AlB₃N₄ (space group Pmm2)
functional: rev-vdW-DF2
calculated smallest direct gap: 2.826 eV

ZrWO₅ (space group Pm), (001) plane strained biaxially by +2%, remaining dimensions unchanged
functional: DFT (r2SCAN)
calculated smallest direct gap: 1.397 eV

Mg₅LaY₄ (space group P4/mmm), ε_[100] = -1.5%, uniaxial
functional: optB88-vdW
volume: 27.5 Å^3/atom

Ni₅AgIn₆ (space group Pmmm)
functional: DFT (PBE)
electronic density of states near the Fermi level (within about 0.4 eV): 0.530 states/eV per atom

Cd₂HfGeO₆ (space group R3), 4 GPa
functional: PET-OMAD-S (machine-learned potential)
volume: 11.1 Å^3/atom

ZrBrCl (space group P4/nmm)
functional: DFT (PBE)
electronic density of states near the Fermi level (within about 0.2 eV): 1.595 states/eV per atom

ZrCl4 (space group P2/c), -0.75% biaxial strain in the (010) plane
functional: DFT (LDA)
energy relative to the unstrained structure: 0.347 meV atom⁻¹
average in-plane stress (tensile positive): -0.308 GPa

Pt2Cu3Al3 (space group P-6m2)
functional: DFT (PBE)
heat of formation: -0.45 eV atom⁻¹

NbWCo6 (space group P-6m2), -2.4% biaxial strain in the (0001) plane
functional: AM05
electronic density of states near the Fermi level (within about 0.2 eV): 0.914 states/eV per atom

ordered CuAl₀.₅Ga₀.₅O₂ (space group P3̄m1)
functional: DFT (PBE)
length of lattice vector a: 2.951 Å
unit cell dimension c: 11.50 Å
ρ: 5.510 g/cm3
mean nearest-neighbor separation: 1.902 Å
minimum first-shell distance around Ga: 1.998 Å
maximum first-shell bond length around gallium: 1.998 Å

Sr₄V₃O₁₀ (space group C2/m)
functional: PBE+U
volume: 12.8 Å^3/atom

tetragonal molybdenum dioxide
functional: DFT (LDA)
net spin moment: 0.51 μ_B/atom